We ran HSE06 on orthorhombic SbTeBr in Pnma and found that its calculated band gap is 1.47 eV.
We ran HSE06 on orthorhombic K3AsTe4 in Pnma and found that its calculated band gap is 1.09 eV.
We ran HSE06 on cubic RbKMg2F6 in Fm-3m and found that its calculated band gap is 9.64 eV.
We ran HSE06 on orthorhombic CdZnNI in Pnma and found that its calculated band gap is 2.44 eV.
When hexagonal Sr3SCl4 in P63mc is calculated with r²SCAN, the calculated band gap is 4.42 eV.
We ran DD-r²SCANH with spin-orbit coupling on monoclinic NaCu3S2 in C2/m and found that its calculated band gap is 1.44 eV.
When ZrNF in P21/c is calculated with r²SCAN, the calculated band gap is 2.57 eV.
When SrIrSn in P4/nmm is calculated with PBE, the calculated band gap is 0.00 eV.
When LuBiCl6 in Amm2 is calculated with G0W0 with spin-orbit coupling, the calculated band gap is 4.07 eV.
When cubic CsPbCl3 in Pm-3m is calculated with HSE06, the calculated band gap is 2.65 eV.
When tetragonal Na5Ag2Cl7 in I4/mmm is calculated with HSE06, the calculated band gap is 3.41 eV.
When La2Ag2O2Br5 in C2/m is calculated with HSE06, the calculated band gap is 1.90 eV.
When tetragonal SmMo2Si2C in P4/mmm is calculated with r²SCAN (remark: 4f levels left out), the calculated band gap is 0.00 eV.
We ran r²SCAN on orthorhombic Na5CoO2(CO3) in Pmm2 and found that its calculated band gap is 1.23 eV.
When NaErO2 in C2/c is calculated with PBE (remark: 4f levels left out), the calculated band gap is 4.05 eV.
When β-lutetium borate is calculated with DD-r²SCANH with spin-orbit coupling, the calculated band gap is 8.66 eV.